Simulation summary

Within PBEsol ΔSCF on r2SCAN+rVV10 geometries, a surface Ti atom (bonded to 5 O and H; 0.9 Å below the adsorbate-free surface's top heavy atom) beside intact adsorbed trisilylamine on clean (101) face of TiO2 in the anatase structure (surface coverage 0.86 nm⁻²) (remark: its lab check passed, but had no case like this; at best metastable, as a reacted form is lower; less sure, as electrons probably drifted into a level that the hole pulls down; less sure for a transition metal in a compound) is found to have an EB(Ti 2p3/2) − EB(substrate Ti 2p3/2) of -0.16 eV.
A surface Ti atom (bonded to 5 N, and to C of the adsorbate; 0.1 Å above the adsorbate-free surface's top heavy atom) beside the adsorbed product of the step AlEt3 → AlEt2* + Et* on pristine TiN (100) facet (surface coverage 0.86 nm⁻²) was studied in RPBE ΔSCF on r2SCAN+rVV10 geometries (remark: its lab check passed, but had no case like this; the product may have lower forms), where its EB(Ti 2p3/2) − EB(substrate Ti 2p3/2) equals 0.24 eV.